Computed values

compound  symmetry  case  theory  remark  result
monoclinic HfO2  P21/c  Sn on Hf's site next to interstitial H, net spin 0 μB at charge -1 and 1 μB at charge -2, in a metastable form at charge -2  DFT-HSE06  one charge is never the lowest (negative U); the pair isn't bound at some charges; from an extrapolated curve; such values missed their lab check  Franck–Condon energy E<sub>FC</sub> in final charge state -2, from the ground-state geometry of initial charge state -1 1.06 eV; Huang–Rhys factor in charge state -2, starting from the geometry of charge state -1 23
alpha-quartz SiO2  P3221  S on O's site next to Zr on Si's site, net spin 0 μB at charge +2 and 1 μB at charge +1, in a metastable form at charge +2  DFT-HSE06  it has rearranged away from the named sites; a lower electronic state was found; such values missed their lab check  Franck–Condon energy E<sub>FC</sub> in final charge state +2, from the ground-state geometry of initial charge state +1 2.19 eV; Franck–Condon energy E<sub>FC</sub> in final charge state +1, from the ground-state geometry of initial charge state +2 3.52 eV
zinc-blende GaP  F-43m, #216  titanium-for-gallium substitution, net spin moment: 0 μB for charge +1, 1 μB for charge 0  HISS  such values missed their lab check  Franck–Condon energy E<sub>FC</sub> in final charge state +1, from the ground-state geometry of initial charge state 0 0.19 eV; Huang–Rhys factor in charge state +1, starting from the geometry of charge state 0 6.0; effective phonon frequency ħΩ for charge state +1 in the +1/0 configuration coordinate diagram 30 meV; Franck–Condon energy E<sub>FC</sub> in final charge state 0, from the ground-state geometry of initial charge state +1 0.19 eV; Huang–Rhys factor in charge state 0, starting from the geometry of charge state +1 6.1; effective phonon frequency ħΩ for charge state 0 in the +1/0 configuration coordinate diagram 31 meV
monoclinic Ga<sub>2</sub>O<sub>3</sub>  -  gold-for-gallium substitution, on Ga bonded to 6 O at 2.00 Å on average, magnetization 0 μB per cell at charge 0 and 1 μB per cell at charge -1  DFT-r2SCAN  such values missed their lab check  Franck–Condon energy E<sub>FC</sub> in final charge state 0, from the ground-state geometry of initial charge state -1 1.16 eV; Huang–Rhys factor in charge state 0, starting from the geometry of charge state -1 26; effective phonon frequency ħΩ for charge state 0 in the 0/-1 configuration coordinate diagram 39 meV; Franck–Condon energy E<sub>FC</sub> in final charge state -1, from the ground-state geometry of initial charge state 0 1.22 eV; Huang–Rhys factor in charge state -1, starting from the geometry of charge state 0 31; effective phonon frequency ħΩ for charge state -1 in the 0/-1 configuration coordinate diagram 33 meV
C  Fd-3m  Se on C's site, net spin 1 μB at charge -1 and 0 μB at charge -2, in a metastable form at charge -1  DD-r2SCAN  such values missed their lab check  Franck–Condon energy E<sub>FC</sub> in final charge state -1, from the ground-state geometry of initial charge state -2 0.62 eV; Huang–Rhys factor in charge state -1, starting from the geometry of charge state -2 11; effective phonon frequency ħΩ for charge state -1 in the -1/-2 configuration coordinate diagram 57 meV; Franck–Condon energy E<sub>FC</sub> in final charge state -2, from the ground-state geometry of initial charge state -1 0.70 eV; Huang–Rhys factor in charge state -2, starting from the geometry of charge state -1 13; effective phonon frequency ħΩ for charge state -2 in the -1/-2 configuration coordinate diagram 55 meV
α-Al<sub>2</sub>O<sub>3</sub>  -  molybdenum in an interstitial position, net spin moment: 1 μB for charge +1, 0 μB for charge 0  DFT-r2SCAN  such values missed their lab check  Franck–Condon energy E<sub>FC</sub> in final charge state +1, from the ground-state geometry of initial charge state 0 1.10 eV; Huang–Rhys factor in charge state +1, starting from the geometry of charge state 0 13; effective phonon frequency ħΩ for charge state +1 in the +1/0 configuration coordinate diagram 78 meV; Franck–Condon energy E<sub>FC</sub> in final charge state 0, from the ground-state geometry of initial charge state +1 1.08 eV; Huang–Rhys factor in charge state 0, starting from the geometry of charge state +1 13; effective phonon frequency ħΩ for charge state 0 in the +1/0 configuration coordinate diagram 77 meV
bixbyite In<sub>2</sub>O<sub>3</sub>  Ia-3, #206  nitrogen-hydrogen pair (N<sub>O</sub>–H<sub>i</sub>), total magnetic moment 1 μB for q = +1 and 0 μB for q = 0, metastable configuration at q = 0  DD-r2SCAN  one charge is never the lowest (negative U); such values missed their lab check  Franck–Condon energy E<sub>FC</sub> in final charge state +1, from the ground-state geometry of initial charge state 0 1.06 eV; Huang–Rhys factor in charge state +1, starting from the geometry of charge state 0 32; effective phonon frequency ħΩ for charge state +1 in the +1/0 configuration coordinate diagram 29 meV; Franck–Condon energy E<sub>FC</sub> in final charge state 0, from the ground-state geometry of initial charge state +1 1.22 eV; Huang–Rhys factor in charge state 0, starting from the geometry of charge state +1 30; effective phonon frequency ħΩ for charge state 0 in the +1/0 configuration coordinate diagram 37 meV
3C-SiC  F-43m  interstitial N, net spin 0 μB at charge +1 and 1 μB at charge 0  HISS  the spin is unsure; such values missed their lab check  Franck–Condon energy E<sub>FC</sub> in final charge state +1, from the ground-state geometry of initial charge state 0 0.49 eV; Huang–Rhys factor in charge state +1, starting from the geometry of charge state 0 5.3; effective phonon frequency ħΩ for charge state +1 in the +1/0 configuration coordinate diagram 90 meV; Franck–Condon energy E<sub>FC</sub> in final charge state 0, from the ground-state geometry of initial charge state +1 0.52 eV; Huang–Rhys factor in charge state 0, starting from the geometry of charge state +1 5.4; effective phonon frequency ħΩ for charge state 0 in the +1/0 configuration coordinate diagram 93 meV
diamond cubic Si  -  gallium-sulfur pair (Ga<sub>Si</sub>–S<sub>Si</sub>), net spin moment: 0 μB for charge +1, 1 μB for charge 0  DFT-r2SCAN  such values missed their lab check  Franck–Condon energy E<sub>FC</sub> in final charge state +1, from the ground-state geometry of initial charge state 0 0.04 eV; Huang–Rhys factor in charge state +1, starting from the geometry of charge state 0 1.6; effective phonon frequency ħΩ for charge state +1 in the +1/0 configuration coordinate diagram 22 meV; Franck–Condon energy E<sub>FC</sub> in final charge state 0, from the ground-state geometry of initial charge state +1 0.03 eV; Huang–Rhys factor in charge state 0, starting from the geometry of charge state +1 1.5; effective phonon frequency ħΩ for charge state 0 in the +1/0 configuration coordinate diagram 21 meV
wurtzite AlN  P63mc  Sb on N's site, net spin 0 μB at charge +4 and 1 μB at charge +3, in a metastable form at charge +3  DD-r2SCAN  one charge is never the lowest (negative U); the spin is unsure; a lower electronic state was found; an unsure charge correction; such values missed their lab check  Franck–Condon energy E<sub>FC</sub> in final charge state +4, from the ground-state geometry of initial charge state +3 0.93 eV; Huang–Rhys factor in charge state +4, starting from the geometry of charge state +3 36; effective phonon frequency ħΩ for charge state +4 in the +4/+3 configuration coordinate diagram 21 meV; Franck–Condon energy E<sub>FC</sub> in final charge state +3, from the ground-state geometry of initial charge state +4 1.59 eV; Huang–Rhys factor in charge state +3, starting from the geometry of charge state +4 71; effective phonon frequency ħΩ for charge state +3 in the +4/+3 configuration coordinate diagram 20 meV
alpha-quartz GeO2  P3121  vacancy of O, net spin 0 μB at charge +2 and 1 μB at charge +1  DFT-r2SCAN  one charge is never the lowest (negative U); from an extrapolated curve; such values missed their lab check  Franck–Condon energy E<sub>FC</sub> in final charge state +1, from the ground-state geometry of initial charge state +2 3.64 eV
zinc-blende InP  -  molybdenum-for-indium substitution, net spin moment: 2 μB for charge +1, 1 μB for charge 0  DFT-HSE06  such values missed their lab check  Franck–Condon energy E<sub>FC</sub> in final charge state +1, from the ground-state geometry of initial charge state 0 0.10 eV; Huang–Rhys factor in charge state +1, starting from the geometry of charge state 0 4.7; effective phonon frequency ħΩ for charge state +1 in the +1/0 configuration coordinate diagram 17 meV; Franck–Condon energy E<sub>FC</sub> in final charge state 0, from the ground-state geometry of initial charge state +1 0.10 eV; Huang–Rhys factor in charge state 0, starting from the geometry of charge state +1 4.6; effective phonon frequency ħΩ for charge state 0 in the +1/0 configuration coordinate diagram 18 meV